Computed values

At the SevenNet-0 (machine-learned potential) level, Cu3 Li1 Ni3 Sn1 in Amm2, orthorhombic (-2.4% biaxial strain in (100), no Poisson relaxation) shows a strain energy Es of 14.45 meV per atom and a mean in-plane stress (negative in compression) of -8.431 GPa.

According to DFT (PBEsol), Al1 As2 Ga2 P1 in C2, monoclinic (+2.25% biaxial strain in (001), no Poisson relaxation) has an average distance from each atom to its closest neighbor of 2.432 Å, a shortest bond length from As to its first coordination sphere of 2.478 Å and a maximum first-shell bond length around arsenic of 2.490 Å.